DFT results

CaRh2Ge2 (I4/mmm, no. 139), (100) slab, 8.2 Å film; DFT (PBEsol); calculated bandgap energy: 0.00 eV
Y3CuSnSeS6 (P63), far pair; OFR2 (remark: doubtful: it includes the strain energy of another functional's geometry); E_int of the pair (< 0 for attraction): -0.048 eV
GaGeSb (R-3m, no. 166), (10-11) slab, 14.5 Å film; HSE12; electron work function: 4.64 eV
Pt2AgGa (P4/mmm), Al substituting for Ga, 1 in 8; r2SCAN meta-GGA; a: 2.894 Å; unit-cell edge length c: 7.340 Å; average distance from the impurity site to the 12 nearest atoms: 2.689 Å; volume change per atom: -0.164 %